Compound; Symmetry; Theory; Maximum first-shell bond length around barium [Å]
BaO3Ti; Amm2, no. 38; PBEsol; 2.919